Calculated properties

Within DFT (PBEsol), Ag2CaS2 (P-3m1, no. 164) is found to have a bulk modulus of 71 GPa.
Within DFT (PBEsol), W3Mo4 (I4/mmm) is found to have a bulk modulus of 298 GPa.
Pd6MnZr (P4/mmm, no. 123) (fixed TaMnPd6 cell) was studied in MACE-MPA-0 (machine-learned potential), where its bulk modulus equals 182 GPa.
PdRaCl6 (R-3m, no. 166) was studied in DFT (r2SCAN), where its bulk modulus equals 26 GPa.
Within PET-OMAD-S (machine-learned potential), Ag6Au2Sb (Immm, no. 71) is found to have a bulk modulus of 111 GPa.
Within PET-MAD-S 1.6 (machine-learned potential), Mg2Ir3Ta (P4/mmm, no. 123) (P = 5 GPa) is found to have a bulk modulus of 173 GPa.
WAlTa2N2 (P2_1/m, no. 11) was studied in SevenNet-0 (machine-learned potential), where its bulk modulus equals 225 GPa.
B5Al3PSb7 (Pmm2, no. 25) was studied in PET-OMAD-S (machine-learned potential), where its bulk modulus equals 80 GPa.
Ir2FeZn (Fm-3m, no. 225) was studied in PET-OMat-S (machine-learned potential), where its bulk modulus equals 236 GPa.
Within DFT (r2SCAN), RhCo4Ti3 (R-3m, no. 166) is found to have a bulk modulus of 211 GPa.
Within SevenNet-0 (machine-learned potential), Li5La (F-43m, no. 216) is found to have a bulk modulus of 22 GPa.
Within DFT (r2SCAN), Al4AuCuZr6 (I4/mmm, no. 139) is found to have a bulk modulus of 115 GPa.
Within DFT (r2SCAN), CuPtCo4 (P-6, no. 174) is found to have a bulk modulus of 212 GPa.
MgGa2Se4 (P-42m) was studied in PET-OMat-S (machine-learned potential), where its bulk modulus equals 38 GPa.
HfTiN (P4/nmm) was studied in hybrid DFT (HSE06), where its bulk modulus equals 206 GPa.
Within PET-OMat-S (machine-learned potential), Bi3Al2Ga (P3m1, no. 156) (fixed GaAl2Sb3 cell) is found to have a bulk modulus of 60 GPa.
SrLaO2Br (I4mm, no. 107) was studied in DFT (PBEsol), where its bulk modulus equals 38 GPa.
Within MACE-MPA-0 (machine-learned potential), PtCrRuV (Pmmm, no. 47) is found to have a bulk modulus of 204 GPa.
Within DFT (r2SCAN), Cu2HgGeSeS2Te (Cm) (on the lattice of Cu2HgSiSeS2Te) is found to have a bulk modulus of 72 GPa.
Within DFT (r2SCAN), Tl4SiC4 (P63mc) is found to have a bulk modulus of 80 GPa.
Within PET-OMat-S (machine-learned potential), ZnLiAs (P6_3mc, no. 186) is found to have a bulk modulus of 53 GPa.
Within PET-OMat-S (machine-learned potential), Ga7P4Sb3 (R3m, no. 160) is found to have a bulk modulus of 57 GPa.
NbAu3S3Se (R3m, no. 160) (fixed Ag3NbS3Se cell) was studied in PET-OMat-S (machine-learned potential), where its bulk modulus equals 30 GPa.
Within MACE-MPA-0 (machine-learned potential), CuCo8Hf3 (R3m, no. 160) is found to have a bulk modulus of 176 GPa.